Calculated properties

r2SCAN+rVV10//rev-vdW-DF2 predicts that the reaction NiH(tmeda)Cl* → Ni(tmeda)Cl* + H* on Al/Ni-terminated NiAl(110) (tmeda: tetramethylethylenediamine) (remark: the same calculation in rev-vdW-DF2 missed its lab check; further bonds break past the saddle) has an activation barrier from the adsorbed reactant of 0.50 eV.
RPBE//rev-vdW-DF2 predicts that the reaction Ti(CH3CH(CH3)O)3(CH3C(CH3)O)* → Ti(CH3CH(CH3)O)3* + CH3C(CH3)O* on Si-terminated C54-TiSi2(111) has an activation barrier from the adsorbed reactant of 0.73 eV.